Computed values

formula	space group	case	functional	remark	result
Si$_3$N$_4$ on polar Al$_{0.25}$Ga$_{0.75}$N surfaces	-	N atom (bonded to 2 Si at 1.73 to 1.74 Å and 1 Ga at 1.88 Å; 0.0 Å from the defect's centre; 1.1 Å into the amorphous Si3N4 from the interface at the metal face (0001) of Al0.25Ga0.75N) at an N dangling bond (backed by two Si and one Ga) (charge -1; 1.1 Å into the amorphous Si3N4 from the interface at the metal face (0001) of Al0.25Ga0.75N) in a stack	PBEsol ΔSCF on HSE06 geometries	atoms' shifts narrowly missed their lab check; one small model of the interface	N 1s chemical shift relative to the same atom in the absence of the defect -2.13 eV; N 1s initial-state shift referenced to the same atom without the defect -1.91 eV; final-state (screening) contribution to the N 1s binding energy shift relative to the same atom in the defect-free structure -0.22 eV
SiO$_2$/Si$_3$N$_4$ stack (structure 2)	-	N atom (bonded to 3 Si at 1.73 to 1.77 Å; 3.2 Å from the defect's centre; 5.2 Å into the amorphous Si3N4 from the other interface) at a Si dangling bond (backed by three N) (charge -1; 5.4 Å into the amorphous Si3N4 from the interface) in a stack	r2SCAN ΔSCF on HSE06 geometries	atoms' shifts narrowly missed their lab check; one small model of the interface; the defect has rebonded away from its first site	ΔE$_B$(N 1s) referenced to the average line position inside the a-Si$_3$N$_4$ layer without the defect 0.16 eV
hafnium silicate	#141	complex of nitrogen substituting for oxygen and phosphorus substituting for silicon, charge 0, atom: N with 1 P at 1.55 Å and 2 Hf at 2.11 to 2.21 Å, part of the defect	PBEsol ΔSCF on r2SCAN geometries	such values missed their lab check	N 1s core-level binding energy shift relative to substitutional N on the O site in charge state -1 1.26 eV
Al2SiO5 on GaN(0001)	-	N atom (bonded to 4 Ga at 1.92 to 2.00 Å; 2.0 Å from the defect's centre; 1.5 Å into the GaN from the interface at the Ga face (0001) of GaN) at a Ga dangling bond (backed by three N) (charge 0; spin moment 1 μB; 0.8 Å into the GaN from the interface at the Ga face (0001) of GaN) in a stack	PBEsol ΔSCF on HSE06 geometries	atoms' shifts narrowly missed their lab check; one small model of the interface; the mean of any spin-split line	N 1s core-level shift relative to the mean binding energy inside defect-free GaN 0.02 eV
am-Ta$_2$O$_5$ with a surface OH concentration of 4.7 per nm²	-	N atom (in C8H19N2Ta; bonded to C and Ta) of the adsorbed product of the step O-H* + O-Ta(NtBu)(NEt2)2* → (O)2Ta(NtBu)(NEt2)* + HNEt2 (earlier: Ta(NtBu)(NEt2)3 binds at O-H and loses NEt2 as HNEt2), adsorbate coverage of 0.79 per nm²	HSE06 ΔSCF on r2SCAN+rVV10 geometries	not checked against measurements; one small patch, and a learned potential made the glass; the surface is metastable, as it has a lower form; the product may have lower forms	core-level N 1s binding-energy shift (relative to N bonded to C and Ta in gaseous Ta(NtBu)(NEt2)3) -0.52 eV
Si(110), with one H on each top Si atom	-	N atom (in N2, which has no bond to the surface; bonded to N; one of 2 alike) of reacted N2O (split into N2 (with no bond to the surface) and O (on Si)), coverage 0.80 per nm²	HSE06 ΔSCF on r2SCAN+rVV10 geometries	not checked against measurements; other products may be lower; less sure, as electrons probably drifted into a level that the hole pulls down; a charge-transfer final state, so the main line may lie higher	N 1s BE shift (reference: N attached to N in N$_2$O vapor) -2.31 eV
hydroxylated m-HfO$_2$(-111) surface with terminal OH, bridging OH and H$_2$O coverages of 2.3, 2.3 and 2.3 nm⁻²	-	N atom (bonded to 2 C and Hf; one of 3 alike) of intact adsorbed Hf(NEtMe)4, adsorbate coverage of 0.76 per nm²	HSE06 ΔSCF on r2SCAN+rVV10 geometries	not checked against measurements; at best metastable, as a reacted form is lower; a bond of the surface opens	N 1s core-level shift relative to N bonded to 2 C and one Hf in gas-phase Hf(NEtMe)4 -0.63 eV
bare, unpassivated (10-10) AlN	-	N atom (bonded to N, and to N of the surface) of intact adsorbed N2O, adsorbate coverage of 1.08 per nm²	r2SCAN ΔSCF on r2SCAN+rVV10 geometries	not checked against measurements	N 1s BE shift (reference: N attached to N in N$_2$O vapor) -3.61 eV; ΔBE_initial(N 1s) vs N bonded to N in gas-phase N$_2$O -0.67 eV; final-state term of the N 1s CLS (ref. N bound to N in gas-phase N$_2$O) -2.94 eV
hydroxylated anatase TiO2(001), with 4.7 terminal OH per nm²	-	N atom (bonded to 3 H, and to Ti of the surface) of intact adsorbed NH3, coverage 0.78 per nm²	r2SCAN ΔSCF on r2SCAN+rVV10 geometries	not checked against measurements; the real surface's full reconstruction is left out; at best metastable, as a reacted form is lower	N 1s binding energy shift relative to N bonded to 3 H in gas-phase NH$_3$ 0.35 eV; ΔBE_initial(N 1s) vs. N bonded to 3 H in NH$_3$(g) 2.41 eV; final-state contribution to the N 1s core-level shift relative to N bonded to 3 H in gas-phase NH$_3$ -2.06 eV
pristine Cu(110)	-	N atom (in NH2; bonded to 2 H, and to 2 Cu of the surface; one of 2 alike) of the adsorbed product of the step N2H4 → NH2* + NH2* (N2H4 dissociates at its N-N bond), adsorbate coverage of 0.93 per nm²	RPBE ΔSCF on r2SCAN+rVV10 geometries	not checked against measurements; the product may have lower forms	N 1s CLS (reference: N bonded to 2 H and N in N$_2$H$_4$ gas, adsorbate-free surface WF added) -3.92 eV
hexagonal gallium nitride	-	complex of zinc substituting for gallium and the lithium interstitial, charge 0, atom: N with 1 Li at 1.93 Å, 3 Ga at 1.93 to 1.95 Å and 1 Zn at 2.11 Å, 1.9 Å from the defect	PBEsol ΔSCF on r2SCAN geometries	such values missed their lab check	N 1s XPS chemical shift relative to the defect-free host -0.24 eV
hydroxylated (0001)-oriented α-Al$_2$O$_3$ slab with 5.1 singly coordinated and 5.1 bridging OH groups per nm²	-	N atom (in C4H13N2Si; bonded to 2 C and Si; accepting an H bond from O) of the adsorbed product of the step O-H* + SiH(NMe2)3 → O-SiH(NMe2)2* + HNMe2, adsorbate coverage of 0.73 per nm²	PBEsol ΔSCF on r2SCAN+rVV10 geometries	not checked against measurements; the product may have lower forms	N 1s binding energy shift with respect to N bound to 2 C and one Si in gaseous tris(dimethylamino)silane 0.13 eV
pristine Mo(110)	-	N atom (bonded to 3 C and Al) of intact adsorbed AlH3(NMe3), adsorbate coverage of 0.89 per nm²	RPBE ΔSCF on r2SCAN+rVV10 geometries	not checked against measurements; at best metastable, as a reacted form is lower; the hole is probably overscreened in this small cell	core-level N 1s binding-energy shift (relative to N bonded to 3 C and Al in gaseous AlH3(NMe3), after adding the adsorbate-free surface's work function) 0.04 eV
β-Si$_3$N$_4$ (0001) surface without adsorbates	-	N atom (bonded to 2 C and Si) of intact adsorbed SiH3(NiPr2), adsorbate coverage of 0.67 per nm²	HSE06 ΔSCF on r2SCAN+rVV10 geometries	not checked against measurements; the surface is metastable, as it has a lower form; at best metastable, as a reacted form is lower	ΔE$_B$(N 1s) relative to gaseous SiH$_3$(NiPr$_2$) (reference N bound to 2 C and Si) 1.21 eV
bare Ta(110)	-	N atom (in H3NSi3; bonded to 3 Si, and to 2 Ta of the surface) of reacted trisilylamine (split into H3NSi3 (on Ta) and 6 × H (on Ta)), coverage 0.81 per nm²	RPBE ΔSCF on r2SCAN+rVV10 geometries	not checked against measurements; other products may be lower	work-function-corrected N 1s binding energy shift vs. N with 3 bonded Si neighbours in SiH$_3$(NSi$_2$H$_6$) vapour (Φ of the adsorbate-free surface added) -1.27 eV
Si3N4 on the polar faces of GaN	-	N atom (bonded to 4 Ga at 1.91 to 2.00 Å; 2.4 Å from the defect's centre; 3.2 Å into the GaN from the interface at the N face (000-1) of GaN) at interstitial H (charge -1; 4.6 Å into the GaN from the interface at the N face (000-1) of GaN) in a stack	r2SCAN ΔSCF on HSE06 geometries	atoms' shifts narrowly missed their lab check; one small model of the interface	N 1s chemical shift relative to the same atom in the absence of the defect -0.86 eV
nitrided 4H-SiC(11-20)/SiO$_2$ stack	-	N atom (bonded to 1 H at 1.03 Å and 3 Si at 1.84 to 1.87 Å; bonded to the added H; 1.1 Å into the 4H-SiC from the interface) at interstitial H (charge +1; 1.9 Å into the 4H-SiC from the interface) in a stack	PBEsol ΔSCF on HSE06 geometries	atoms' shifts narrowly missed their lab check; one small model of the interface	N 1s chemical shift relative to the same atom in the absence of the defect 2.21 eV; N 1s initial-state shift referenced to the same atom without the defect 2.13 eV; final-state (screening) contribution to the N 1s binding energy shift relative to the same atom in the defect-free structure 0.08 eV
H/Ru(0001) (1 ML, fcc hollow)	-	N atom (bonded to 2 C and Al, and to Ru of the surface; one of 2 alike) of intact adsorbed Al(NMe2)3, adsorbate coverage of 0.99 per nm²	RPBE ΔSCF on r2SCAN+rVV10 geometries	not checked against measurements; a bond of the surface opens	core-level N 1s binding-energy shift (relative to N bonded to 2 C and Al in gaseous Al(NMe2)3, after adding the adsorbate-free surface's work function) -0.76 eV
am-InGaZnO$_4$ with a surface OH concentration of 6.9 per nm²	-	N atom (in C8H18N2W; bonded to C and W, and to Ga of the surface) of the adsorbed product of the step O-H* + O-W(NtBu)2(NMe2)* → (O)2W(NtBu)2* + HNMe2 (earlier: W(NtBu)2(NMe2)2 binds at O-H and loses NMe2 as HNMe2), adsorbate coverage of 0.86 per nm²	HSE06 ΔSCF on r2SCAN+rVV10 geometries	not checked against measurements; one small patch, and a learned potential made the glass; the surface is metastable, as it has a lower form; the product may have lower forms	core-level N 1s binding-energy shift (relative to N bonded to C and W in gaseous W(NtBu)2(NMe2)2) 0.41 eV
SiO2 on the polar faces of GaN	-	N atom (bonded to 4 Ga at 1.86 to 1.95 Å; 1.9 Å from the defect's centre; 1.6 Å into the GaN from the interface at the Ga face (0001) of GaN) at a Ga dangling bond (backed by three N) (charge +1; 1.1 Å into the GaN from the interface at the Ga face (0001) of GaN) in a stack	HSE06 ΔSCF	atoms' shifts narrowly missed their lab check; one small model of the interface	N 1s chemical shift relative to the same atom in the absence of the defect 1.05 eV
zinc-blende indium phosphide	#216	complex of nitrogen substituting for phosphorus and silicon substituting for indium, charge +1, atom: N with 1 Si at 1.79 Å and 3 In at 2.39 Å, part of the defect	r2SCAN ΔSCF	such values missed their lab check; one k-point can split like atoms by about 0.3 eV	N 1s core-level binding energy shift relative to substitutional N on the P site in charge state 0 0.71 eV; initial-state term of ΔE$_B$(N 1s) (reference: N on the P site, defect charge 0) 0.54 eV; final-state contribution to the N 1s core-level shift relative to N on the P site in charge state 0 0.17 eV
bare Ge(100), with buckled dimers (p(2×2))	-	N atom (bonded to H and 2 C) of intact adsorbed pyrrole, coverage 0.78 per nm²	r2SCAN ΔSCF on r2SCAN+rVV10 geometries	not checked against measurements; less sure, as electrons probably drifted into a level that the hole pulls down	core-level N 1s binding-energy shift (relative to N bonded to H and 2 C in gaseous pyrrole) -0.70 eV; final-state (screening) part of the N 1s shift (relative to N bonded to H and 2 C in gaseous pyrrole) -2.34 eV
nitrided SiO$_2$ on Si$_{0.75}$Ge$_{0.25}$(110) strained to silicon	-	N atom (bonded to 3 Si at 1.72 to 1.75 Å; 0.0 Å from the defect's centre; 0.2 Å into the Si0.75Ge0.25 from the interface) at an N dangling bond (backed by two Si) (charge 0; spin moment 1 μB; 0.2 Å into the Si0.75Ge0.25 from the interface) in a stack	PBEsol ΔSCF on HSE06 geometries	atoms' shifts narrowly missed their lab check; one small model of the interface; the mean of any spin-split line; the defect has rebonded away from its first site	N 1s chemical shift relative to the same atom in the absence of the defect 0.08 eV
pseudomorphic Al0.25Ga0.75N on GaN(0001)	-	N atom (bonded to 1 Al at 1.89 Å and 3 Ga at 1.95 to 1.96 Å; 3.3 Å from the defect's centre; 4.1 Å into the Al0.25Ga0.75N from the interface at the N face (000-1) of GaN) at an N vacancy (charge 0; spin moment 1 μB; 4.1 Å into the Al0.25Ga0.75N from the interface at the N face (000-1) of GaN) in a stack	PBEsol ΔSCF on HSE06 geometries	atoms' shifts narrowly missed their lab check; one small model of the interface; the alloy is an ordered stand-in; the mean of any spin-split line	N 1s chemical shift relative to the same atom in the absence of the defect -0.17 eV
a-HfO$_2$ between two TaN(001) contacts (4.8 extra O/nm²)	-	N atom (bonded to 5 Ta at 2.02 to 2.32 Å; 2.3 Å from the defect's centre; 1.4 Å into the electrode from the electrode's outer plane) at interstitial O (3.2 Å into the electrode from the electrode's outer plane) in a stack	r2SCAN ΔSCF	atoms' shifts narrowly missed their lab check; one small model of the interface; the stack has a lower, rebuilt form; includes a wider rearrangement of the stack	N 1s chemical shift relative to the same atom in the absence of the defect -1.16 eV
bare, unpassivated (110) GaAs	-	N atom (in C6H18N3Ti; bonded to 2 C and Ti; one of 2 alike) of the adsorbed product of the step Ti(NMe2)4 → Ti(NMe2)3* + NMe2*, adsorbate coverage of 0.74 per nm²	r2SCAN ΔSCF on r2SCAN+rVV10 geometries	not checked against measurements; the product may have lower forms; less sure, as electrons probably drifted into a level that the hole pulls down	N 1s core-level shift (CLS) referenced to N bonded to 2 C and Ti in a free Ti(NMe2)4 molecule 0.63 eV; final-state (screening) part of the N 1s shift (relative to N bonded to 2 C and Ti in gaseous Ti(NMe2)4) -1.56 eV
a-Ta$_2$O$_5$ between two TiN(001) contacts (5.2 extra O/nm²)	-	N atom (bonded to 6 Ti at 2.08 to 2.30 Å; 2.9 Å from the defect's centre; 2.1 Å into the electrode from the electrode's outer plane) at an N vacancy (in the electrode's outer plane) in a stack	LAK ΔSCF on r2SCAN geometries	atoms' shifts narrowly missed their lab check; one small model of the interface	N 1s chemical shift relative to the same atom in the absence of the defect 0.22 eV
α-cristobalite SiO2(101) with 4.9 single silanols per nm²	-	N atom (in H3N2Ni; bonded to 2 H, N and Ni) of the adsorbed product of the step O-Ni(acac)* + N2H4 → O-Ni(NHNH2)* + Hacac (earlier: Ni(acac)2 binds at O-H and loses acac as Hacac), coverage 0.61 per nm²	r2SCAN ΔSCF on r2SCAN+rVV10 geometries	not checked against measurements; the product may have lower forms	N 1s CLS vs. the N site with 2 H and one N as bonded neighbors in gas-phase N$_2$H$_4$ 1.97 eV; initial-state contribution to the N 1s core-level shift relative to N bonded to 2 H and N in gas-phase N$_2$H$_4$ 3.55 eV; ΔBE_final-state(N 1s) vs. N bonded to 2 H and N in N$_2$H$_4$(g) -1.58 eV
(0001) GaN capped with Al$_2$O$_3$	-	N atom (bonded to 3 Ga at 1.84 to 1.85 Å; 2.2 Å from the defect's centre; 3.5 Å into the GaN from the interface at the N face (000-1) of GaN) at a Ga vacancy (charge -3; 4.2 Å into the GaN from the interface at the N face (000-1) of GaN) in a stack	HSE06 ΔSCF	atoms' shifts narrowly missed their lab check; one small model of the interface; the glass has partly ordered	N 1s core-level shift relative to the mean binding energy inside defect-free GaN -2.56 eV
HfZrO4	Pc	N on O's site next to Ta on Hf's site, polar orthorhombic phase, Hf and Zr in alternate (001) planes, charge 0, on the O site with 2 Hf at 2.13 to 2.25 Å and 2 Zr at 2.13 to 2.26 Å, atom: N with 1 Ta at 1.97 Å, 2 Zr at 2.12 to 2.23 Å, 1 Hf at 2.25 Å and 2 O at 2.50 to 2.51 Å, part of the defect	r2SCAN ΔSCF	such values missed their lab check	N 1s core-level binding energy shift relative to substitutional N on the O site in charge state -1 0.55 eV; initial-state term of ΔE$_B$(N 1s) (reference: N on the O site, defect charge -1) 0.60 eV; final-state contribution to the N 1s core-level shift relative to N on the O site in charge state -1 -0.05 eV
Si$_3$N$_4$/Si(001)	-	N atom (bonded to 3 Si at 1.71 to 1.79 Å; 4.9 Å from the defect's centre; 0.2 Å into the amorphous Si3N4 from the interface) at interstitial H (charge -1; 0.8 Å into the Si from the interface) in a stack	r2SCAN ΔSCF on HSE06 geometries	atoms' shifts narrowly missed their lab check; one small model of the interface	N 1s chemical shift relative to the same atom in the absence of the defect -0.29 eV
bare NiSi(010), in the setting Pnma, whose b is the shortest axis	-	N atom (bonded to 2 C and Ta; N-C 1.45 Å, N-Ta 1.94 Å; one of 2 alike) of intact adsorbed Ta(NMe2)5, coverage 0.44 per nm²	r2SCAN ΔSCF on r2SCAN+rVV10 geometries	not checked against measurements; the thin slab distorts; the surface is metastable, as it has a lower form; at best metastable, as a reacted form is lower; a charge-transfer final state, so the main line may lie higher	core-level N 1s binding-energy shift (relative to N bonded to 2 C and Ta in gaseous Ta(NMe2)5, a mean over 5 such atoms, after adding the adsorbate-free surface's work function) 1.15 eV; final-state (screening) part of the N 1s shift (relative to N bonded to 2 C and Ta in gaseous Ta(NMe2)5, a mean over 5 such atoms, after adding the adsorbate-free surface's work function) -1.76 eV